First-principles data

According to LDA, the neutral lanthanum self-interstitial (La_i) in La6IrO12 (R-3, #148) (38-atom supercell) has a net spin moment of the cell of 3 μB and a largest spin moment on one atom of 0.947 μB.